Simulation summary

monoclinic K3NaW2O8 in C2/c, monoclinic was studied in DFT-r2SCAN, where its electron density of states mass equals 2.5 m_e, its effective density of conduction states at 300 K equals 9.7e+19 per cm³, its distance to the next conduction band equals 0.09 eV, its hole mass equals 13 m_e, its hole density of states mass equals 19 m_e and its effective density of valence states at 300 K equals 2e+21 per cm³.
C4H9Br3FMnN in P21 was studied in r2SCAN+rVV10, where its electron density of states mass equals 11 m_e, its effective density of conduction states at 300 K equals 9.2e+20 per cm³, its distance to the next conduction band of its spin equals 0.01 eV, its hole mass equals 6.5 m_e, its hole density of states mass equals 7.1 m_e and its effective density of valence states at 300 K equals 4.7e+20 per cm³.
Within r2SCAN+rVV10, monoclinic KTaCl6 in C2/c, monoclinic is found to have an electron density of states mass of 3.4 m_e, an effective density of conduction states at 300 K of 1.6e+20 per cm³, a distance to the next conduction band of 0.00 eV, a hole mass of 5.4 m_e, a hole density of states mass of 14 m_e and an effective density of valence states at 300 K of 1.2e+21 per cm³.
monoclinic K2AgPaSe4 in P2/m, monoclinic was studied in r2SCAN+rVV10, where its electron density of states mass equals 13 m_e, its effective density of conduction states at 300 K equals 1.1e+21 per cm³, its distance to the next conduction band equals 0.03 eV, its hole mass equals 1.0 m_e, its hole density of states mass equals 1.4 m_e and its effective density of valence states at 300 K equals 4.1e+19 per cm³.